First-principles data

compound; case; method; remark; minimum bond distance r_min(Ga–O) [Å]; longest Ga-O bond distance [Å]; bond length between surface Ga and adsorbate Cl [Å]
clean β-Ga2O3(010) slab; "surface Ga atom (bonded to 3 O, and to Cl of the adsorbate; 0.2 Å below the adsorbate-free surface's top heavy atom; one of 2 alike) beside reacted AlCl3 (split into AlCl2 (on Ga and O) and Cl (on Ga)), coverage 0.73 per nm²"; r2SCAN+rVV10; "the surface is metastable, as it has a lower form; other products may be lower"; 1.75; 1.88; 2.37